Task: estimate the PBEsol+SOC result for LaMnGe (space group P4/nmm).
Answer: total magnetic moment per atom 0.61 μB per atom

Task: estimate the HSE06 result for NbMnRuIr (space group No. 216) ((111)-plane biaxial strain: +1%, cell clamped out of plane).
Answer: total magnetic moment per atom 1.24 μB per atom

Q: What does LDA give for VPtGa (space group No. 189)?
A: The total magnetic moment per atom is 0.00 μB per atom.

Q: What does PBEsol give for Sr2Ag2NiO2Se2 (space group No. 139)?
A: The total magnetic moment per atom is 0.08 μB per atom.

Q: What does HSE06 give for CoSr2I6 (space group C2/m)?
A: The total magnetic moment per atom is 0.33 μB per atom.

Q: What does PBEsol give for Mg2Sc2MoWO8 (space group No. 12) (-0.75% [010] uniaxial strain) (remark: not the ground state)?
A: The total magnetic moment per atom is 0.00 μB per atom.

Q: What does r2SCAN give for ErScO2 (space group No. 166)?
A: The total magnetic moment per atom is 0.69 μB per atom.

Task: estimate the optB86b-vdW result for V3Al (space group Pm-3n) (remark: doubtful).
Answer: total magnetic moment per atom 0.14 μB per atom

Task: estimate the PBEsol result for Fe2Pd4CuPt (space group No. 65) (pressurized to 8 GPa).
Answer: total magnetic moment per atom 0.94 μB per atom

Q: What does WC give for LaTi2Ga2 (space group No. 139) (lattice parameters set to LaSc2Ga2 values)?
A: The total magnetic moment per atom is 0.38 μB per atom.

Q: What does PBEsol give for ScNiBi (space group No. 216) (lattice parameters set to YNiBi values)?
A: The total magnetic moment per atom is 0.00 μB per atom.

Task: estimate the r2SCAN result for Fe5Ga (space group No. 12) (+0.8% [010] uniaxial strain).
Answer: total magnetic moment per atom 2.10 μB per atom